Computed values

## Pb₃ZrTi₂O₉ in P4mm, No. 99, Ga at the Pb position (site 2 of 3), 1 of 6 replaced
B3LYP results
remark: doubtful
total magnetic moment per cell: 0.500 μB
maximum spin magnetic moment on a single atom: 0.105 μB

## bcc rubidium, neutral single vacancy, 32-atom cell, chemical potentials of the pure elements
MACE-MPA-0 (machine-learned potential) results
E_f: 0.2 eV
experiment: Rb (Im-3m): vacancy formation energy = 0.27 eV

## LiI (lithium iodide), (001)-cut slab, ca. 15 Å thick, outermost lithium exchanged for sodium
PBE results
calculated E_gap: 4.1 eV

## Mg₃ZnO₄ in R3̄m, No. 166, Al at the Zn position, 16.7% Al substitution
PBE results
a-axis lattice constant: 3.024 Å
unit-cell parameter c: 59.30 Å
average nearest-neighbor distance at the 6-coordinate dopant site: 1.978 Å
ΔV/V (per-atom volumes): 0.499 %

## ZrSnSe4 in P2/m
vdW-DF-cx results
remark: doubtful: it includes the strain energy of another functional's geometry
heat of formation: -0.8 eV atom⁻¹

## RuTi, (110)-cut slab, ~9 Å thick
PBEsol results
WF: 4.7 eV

## Sn₉Se₁₆Cl₂ in C2/m, No. 12, intermediate pair
MACE-MPA-0+D3(BJ) (machine-learned potential) results
binding energy E_b of the defect pair (negative for attraction): 0.064 eV

## B2NP in R3m, (11-20) surface, 8.7 Å film
PBE results
ionization potential: 4.9 eV

## Ga₂SeS in P6₃mc, No. 186, neutral Se-on-Ga antisite defect (next to 1 Ga and 3 Se), (0001)-oriented, in-plane biaxial strain of -1.5%, supercell size 32 atoms
PBE+D3(BJ) results
calculated widest DOS gap near the Fermi level E_F: 0.632 eV
calculated HOMO-LUMO gap: 0.000 eV

## fcc copper, substitutional Au impurity, 1 of 27 replaced
PBEsol results
ΔE_sub: 0.0 eV

## SnS₂ (tin disulfide) in Fd3̄m, No. 227
PBE results
cell volume per atom: 25 Å3/atom

## LiRuIn₂(110) surface in Fm3̄m, No. 225, t_film = 6.8 Å
r2SCAN results
WF: 4.3 eV

## RhIrO₄ in Cmmm, No. 65
PBE results
cell volume per atom: 11 Å3/atom

## ReMoW₂S₈, free-standing 2D crystal
r2SCAN+SOC results
mean density of states in a window of roughly ±0.4 eV centred on E_F: 0.242 states/eV per atom

## Na3LiI4 in P-43m, neutral Li vacancy, 32-atom cell
PBE results
average outward relaxation of the first-neighbor shell around the defect: 0.059 Å
greatest distance moved by any host atom: 0.059 Å

## TaNbW2S8 in Pmm2, Bi substituting for S (next to 1 Ta and 2 W), 6.25% Bi
LDA results
mean density of states in a window of roughly ±0.4 eV centred on E_F: 0.391 states/eV per atom